Calculated properties

formula, space group, system, functional, work function φ [eV]
TiNiSnS3 (titanium nickel tin sulfide), P2_1/m, "isolated sheet, thickness 1 layer", DFT (r2SCAN), 4.05